Calculated properties

With PBEsol, we obtain for LaLiAuAg in R3m a bulk resistivity × MFP, directional mean of 18.22 10⁻¹⁶ Ω m², a bulk resistivity × MFP, basal plane of 17.39 10⁻¹⁶ Ω m², a ρλ along the c-axis of 20.15 10⁻¹⁶ Ω m², a νH of 0.398, an aggregate compressional wave velocity VP of 3.019 km s⁻¹ and a transverse sound velocity vt of the polycrystalline aggregate of 1.242 km s⁻¹.

With PBEsol, we obtain for MgTiGa₂ in P4/mmm a bulk modulus of 93 GPa.

Calculations on CsHO in Cmc2₁ (on the lattice of RbHO) with PBEsol yield a static dielectric constant κ of 10.

Calculations on PbGe3Si in Imm2 (on the lattice of SnGe3Si) with PET-OMAD-S (machine-learned potential) (remark: without LO-TO splitting) yield an ω_max(Γ) of 457 cm^-1.

With r2SCAN, we obtain for ZnLa2N2 in I4/mmm a ρλ along the c-axis of 12.34 10⁻¹⁶ Ω m².

With PBEsol, we obtain for CuAgB₂S₄ in I4̄ a calculated VBM–CBM gap of 1.8 eV.

With rMS-RPBEl, we obtain for zinc silicon nitride (ZnSiN₂) in R3̄m (+0.5% uniaxial strain along [11-20]) an energy difference ΔE with respect to the unstrained lattice of 0.283 meV per atom and an applied uniaxial stress (σ > 0 for tension) of 1.996 GPa.

With WC, we obtain for Cs₂Rb₂Li₂BiSb in Pm (remark: doubtful: it includes the strain energy of another functional's geometry) a formation energy from the elements of -0.5 eV per atom.

Calculations on CsLiSnBr₄Cl₂ in C2 with rSCAN yield a calculated direct band gap of 2.676 eV.

With evGW0@r2SCAN, we obtain for CuIn₂PSe₂ in I4̄m2 (at 4 GPa) a calculated direct band gap of 0.382 eV.

Calculations on silver monofluoride (AgF) in I4/mmm with rVV10 yield a lowest zone-centre optic mode frequency (negative when imaginary) of 19.51 cm^-1.

With N12, we obtain for HgPbS₂ in P4̄m2 (at 1.5 GPa) a lowest zone-centre optic mode frequency (negative when imaginary) of 26.45 cm^-1.

Calculations on ordered Ga₀.₄In₀.₄Al₀.₂N in R3̄m with r2SCAN yield a volume per atom of 10 Å³ per atom.

With HSE06+D3, we obtain for Mg2Ga2S5 in P-3m1 a unit cell dimension a of 3.687 Å, a c of 15.31 Å, a theoretical density of 3.208 g cm⁻³ and a mean nearest-neighbour distance of 2.337 Å.

Calculations on RbAsCl₃F in P1 (-4.5% biaxial strain in the (001) plane, other dimensions held) with r2SCAN0 yield a calculated VBM–CBM gap of 5.5 eV.

With PET-MAD-S 1.6 (machine-learned potential), we obtain for ordered Ba₀.₅Ca₀.₅MoN in P4̄m2 a volume per atom of 19 Å³ per atom.

With r2SCAN+SOC, we obtain for BaSrTiSe₄ in P2₁/m (remark: doubtful) a harmonic mean of the directional hole effective masses of 0.929 m_0.

Calculations on CeFeGe3 in I4mm (-1% uniaxial strain along [001]) with PBEsol (remark: without LO-TO splitting) yield an ω_max(Γ) of 336 cm^-1.

With AM05, we obtain for KTl2NbSe4 in I-42m a harmonic mean of the directional hole effective masses of 0.513 m_0.

With MS-B86bl, we obtain for TiCoMo in Imma a DOS near EF (about ±0.2 eV) of 1.225 states/eV per atom.

With r2SCAN, we obtain for AgCuHgGeTe₄ in I4̄ a unit cell dimension a of 6.323 Å, a c of 12.16 Å, a theoretical density of 6.523 g cm⁻³ and a mean nearest-neighbour distance of 2.634 Å.

With r2SCAN, we obtain for Ra₂LaSbO₆ in R3̄ (remark: doubtful) a formation energy from the elements of -2.8 eV per atom.

With LDA, we obtain for ordered In₀.₇₅Ga₀.₂₅Se₀.₅S₀.₅ in R3m (at 6 GPa) a volume per atom of 23 Å³ per atom.

With r2SCAN+rVV10, we obtain for ZrNiSi₄ in R3̄m (remark: doubtful: the average over energy may be far from the value at the Fermi level itself, and can even change the other way) a DOS near EF (about ±0.2 eV) of 0.258 states/eV per atom.

With mBEEF, we obtain for CaMnCr₄Se₈ in F4̄3m a net spin moment of 1.2 μB per atom.

With rVV10, we obtain for NbNiCuAl in P6₃mc a DOS near EF (about ±0.2 eV) of 0.547 states/eV per atom.

Calculations on ordered In₀.₅Al₀.₅Se in Cc with PBEsol yield a formation energy from the elements of -0.6 eV per atom.

With SCAN, we obtain for TaCo₂Cu in P4/mmm a calculated VBM–CBM gap of 0.0 eV.

Calculations on Sn3SiGe4 in Amm2 (-0.5% biaxial strain in the (100) plane) with PBEsol yield a volume per atom of 27 Å³ per atom.

Calculations on ordered Sr₀.₇₅Ca₀.₂₅O in Pm3̄m (+1% uniaxial strain along [001], other dimensions held) with HSE06 yield a calculated direct band gap of 4.822 eV, an energy difference ΔE with respect to the unstrained lattice of 0.724 meV per atom and an applied uniaxial stress (σ > 0 for tension) of 1.729 GPa.

Calculations on ZrTaGe2Si2 in C2/m with r2SCAN yield a volume per atom of 17 Å³ per atom.

With PBEsol, we obtain for Y₂AgGe in Amm2 an intrinsic resistivity at 300 K of 51 μΩ-cm.